First-principles data

With harmonic transition-state theory on rev-vdW-DF2, we obtain for the reaction Ni(cyclo[CCHCHCHCH])(CH2CHCH2)* → Ni(CH2CHCH2)* + cyclo[CCHCHCHCH]* on Ni/Si-terminated NiSi(010) (axes b < a < c) (remark: this method missed its lab check on barriers) a lg(k$_{rev}$/s⁻¹) at 300 °C, site-normalised, unit coverages of 2.4. Calculations on the CH$_{3}$CH$_{2}$CH$_{3}$* → CH$_{3}$CH$_{2}$CH$_{2}$* + H* step on Al-terminated D0₂₃-ZrAl$_{3}$(110) with harmonic transition-state theory on RPBE//rev-vdW-DF2 yield a lg(k$_{rev}$/s⁻¹) at 300 °C, site-normalised, unit coverages of 3.0 and a log10 of the reactive sticking probability at 300 °C of -16.8. With harmonic transition-state theory on rev-vdW-DF2, we obtain for the reaction Ru(C2H5)Cp(CO)2* → Ru(C2H4)Cp(CO)2* + H* on Ru(0001) (remark: this method missed its lab check on barriers; a ligand is bound by another atom than usual; an adsorbate's ring lies on the surface, and has nearly left its metal) a lg(k$_{rev}$/s⁻¹) at 300 °C, site-normalised, unit coverages of -6.8. Calculations on the reaction N2H4* + CH3O* → CH3OH* + NH2NH* on Hf/N-terminated HfN(100) with harmonic transition-state theory on RPBE//rev-vdW-DF2 yield a lg(k$_{rev}$/s⁻¹) at 300 °C, site-normalised, unit coverages of 11.9. Calculations on the reaction Al(hfac)(CH3)2* → Al(hfac)(CH3)* + CH3* on Rh(100) (hfac: hexafluoroacetylacetonate) with harmonic transition-state theory on RPBE//rev-vdW-DF2 yield a lg(k$_{rev}$/s⁻¹) at 300 °C, site-normalised, unit coverages of 3.8 and a log10 of the reactive sticking probability at 300 °C of -9.7. Calculations on the surface reaction Al(N(CH3)2)2(ads) + RuF5(ads) → Al(N(CH3)2)2F(ads) + RuF4(ads) on Al/Ru-terminated RuAl(110) with harmonic transition-state theory on r2SCAN+rVV10//rev-vdW-DF2 (remark: the same calculation in rev-vdW-DF2 missed its lab check on barriers; the energy of spin polarization is rev-vdW-DF2's; a lower path, on which other bonds change too, may exist; the slab's lower magnetic state isn't used) yield a lg(k$_{rev}$/s⁻¹) at 300 °C, site-normalised, unit coverages of -11.1. Calculations on the surface reaction SiH$_{4}$* → SiH$_{3}$* + H* over CoSi(100) (Co/Si termination) at an iPr-dad coverage of 0.6 per nm² (1.56 nm² cell, iPr-dad: 1,4-diisopropyl-1,4-diazabutadiene) with harmonic transition-state theory on r2SCAN+rVV10//rev-vdW-DF2 (remark: the same calculation in rev-vdW-DF2 missed its lab check on clean surfaces' barriers; the energy of spin polarization is rev-vdW-DF2's; the saddle has no imaginary mode on a rigid slab; the saddle is mainly another motion than the bond's breaking; the slab's lower magnetic state isn't used) yield a lg(k$_{rev}$/s⁻¹) at 300 °C, site-normalised, unit coverages of 5.6. With harmonic transition-state theory on rev-vdW-DF2, we obtain for the reaction of adsorbed WF$_{6}$ with adsorbed SiH$_{3}$ to form adsorbed WF$_{5}$ and SiH$_{3}$F on W(110) (remark: this method missed its lab check on barriers; DFT didn't follow the whole path) a lg(k$_{rev}$/s⁻¹) at 300 °C, site-normalised, unit coverages of -6.2. With harmonic transition-state theory on optB88-vdW//rev-vdW-DF2, we obtain for the reaction Sc(Me-amd)Cp2* → ScCp2* + Me-amd* on Sc/Si-terminated ScSi(010) (axes c < a < b) (Me-amd: N,N'-dimethylacetamidinate) (remark: the same calculation in rev-vdW-DF2 missed its lab check on barriers) a lg(k$_{rev}$/s⁻¹) at 300 °C, site-normalised, unit coverages of 3.5 and a log10 of the reactive sticking probability at 300 °C of 0.0. Calculations on the reaction SiH4* → SiH3* + H* on Si-terminated MnP-type RhSi(011) (axes b < a < c) precovered with 4.4 PF3 per nm² (periodic surface cell of 1.58 square nanometres) with harmonic transition-state theory on RPBE//rev-vdW-DF2 (remark: no saddle was found on the path) yield a lg(k$_{rev}$/s⁻¹) at 300 °C, site-normalised, unit coverages of 12.0. With harmonic transition-state theory on optB88-vdW//rev-vdW-DF2, we obtain for the reaction CCHCHCC* → CHCHC* + C2* on Si/Ti-terminated Ti5Si3(0001) (remark: the same calculation in rev-vdW-DF2 missed its lab check on barriers; the program warned about an electronic state; an adsorbed atom has sunk below the surface) a lg(k$_{rev}$/s⁻¹) at 300 °C, site-normalised, unit coverages of -16.2. With harmonic transition-state theory on optB88-vdW//rev-vdW-DF2, we obtain for the reaction Mo(CH2CHCH2)Cp(CO)2* + O* → MoCp(CO)2* + CH2CH(CH2)O* on Mo(321) (remark: the same calculation in rev-vdW-DF2 missed its lab check on barriers; the path may rise further; the barrier may be far too high, as the path may not begin at the reactant's lowest pose; only an estimate, as no saddle converged) a lg(k$_{rev}$/s⁻¹) at 300 °C, site-normalised, unit coverages of 3.2.